According to DFT-PBEsol, PtPd6Cd (P4/mmm) has a volume of 15.0 Å³/atom.
At the PET-OMAD-S (machine-learned potential) level, In3GaPAs3 (P3m1) shows a volume of 26.2 Å³/atom.